We ran optB88-vdW//rev-vdW-DF2 on the reaction Mo((CH3)3CN)2(N(CH3)2)2* → Mo((CH3)3CN)2(CH3NCH2)(N(CH3)2)* + H* on Mo(321) precovered with 9.0 NH per nm² (1.67 nm² cell) (remark: the same calculation in rev-vdW-DF2 missed its lab check on clean surfaces' barriers; the layer rearranges into a higher form than its reference, and a lower one may exist; the search may have missed a lower arrangement of the layer; any barrier to entering the layer is left out) and found that its E_TS relative to the gas-phase reactant is -1.61 eV.
When the surface reaction NH3(ad) → NH2(ad) + H(ad) on ethylbenzene-modified Ru(10-15) (1.8 molecules nm⁻²) (1.69 nm² cell, PhEt: ethylbenzene) is calculated with r²SCAN+rVV10//rev-vdW-DF2 (remark: the same calculation in rev-vdW-DF2 missed its lab check on clean surfaces' barriers; any barrier to entering the layer is left out), the E_TS relative to the gas-phase reactant is 0.05 eV.
When the reaction Ir(MeCp)(chd)* → Ir(cyclo[C(CH2)CHCHCHCH])(chd)* + H* on Ir(100) (chd: 1,3-cyclohexadiene) is calculated with optB88-vdW//rev-vdW-DF2 (remark: the same calculation in rev-vdW-DF2 missed its lab check), the E_TS relative to the gas-phase reactant is -3.67 eV.
When the reaction AlCl3* → AlCl2* + Cl* on Al-terminated θ-CuAl2(001) precovered with 2.2 hfac per nm² (1.83 nm² cell, hfac: hexafluoroacetylacetonate) is calculated with r²SCAN+rVV10//rev-vdW-DF2 (remark: the same calculation in rev-vdW-DF2 missed its lab check on clean surfaces' barriers; the surface itself rearranges; counts from the reactant's rearranged layer; the search may have missed a lower arrangement of the layer), the E_TS relative to the gas-phase reactant is -0.91 eV.